Simulation summary

When baddeleyite-type TiO2 (P21/c) (+3% biaxial strain in the (001) plane, other dimensions held) is calculated with PET-MAD-S 1.6 (machine-learned potential), the lowest optical phonon frequency at Γ (imaginary shown as negative) is 90.68 1/cm.

When BaPtSO₆ (#149) is calculated with HSE06, the computed energy gap is 3.84 eV.

We ran PET-OMat-S (machine-learned potential) on In₄AlN₃Sb₂ (#44) (remark: without LO-TO splitting) and found that its top zone-centre optical mode is 605 1/cm.

When ScSe (#194) is calculated with rSCAN, the enthalpy of formation is -1.86 eV atom⁻¹.